Computed values

1. Ru<sub>2</sub>Al<sub>3</sub> (space group I4/mmm), Mo at the Al position (next to 6 Al and 8 Ru), substituted fraction x = 1/15: DFT-LDA (remark: doubtful: it includes the strain energy of another functional's geometry) substitution energy E<sub>sub</sub> 1.26 eV
2. Y<sub>8</sub>CTe<sub>3</sub>S<sub>3</sub> (space group R-3m), P at the S position, substituted fraction x = 1/6: r²SCAN+SOC (remark: doubtful: it includes the strain energy of another functional's geometry) substitution energy E<sub>sub</sub> 0.67 eV
3. C54 titanium disilicide (space group Fddd), Ru at the Si position, substituted fraction x = 1/24: HSE06 hybrid DFT substitution energy E<sub>sub</sub> 1.17 eV
4. Ga<sub>2</sub>S<sub>2</sub>Te (space group I4<sub>1</sub>md), Be at the Ga position, substituted fraction x = 1/16: DFT (PBEsol) substitution energy E<sub>sub</sub> 0.61 eV
5. antiperovskite Ca3TlN, Na_Ca, on 1 of 24 sublattice sites: HSE06 hybrid DFT substitution energy E<sub>sub</sub> 1.29 eV
6. AcCN<sub>2</sub>F (space group P2<sub>1</sub>/m), B at the C position, substituted fraction x = 1/6: HSE06 hybrid DFT substitution energy E<sub>sub</sub> 1.26 eV
7. Hf<sub>3</sub>CrAl<sub>2</sub>C<sub>2</sub> (space group P3m1), B at the C position (next to 3 Cr and 3 Hf), substituted fraction x = 1/8: r2SCAN meta-GGA substitution energy E<sub>sub</sub> 0.79 eV
8. Mg<sub>8</sub>LaSb<sub>6</sub> (space group R-3), Pb at the Sb position, substituted fraction x = 1/12: r²SCAN+SOC (remark: doubtful: it includes the strain energy of another functional's geometry) substitution energy E<sub>sub</sub> 0.65 eV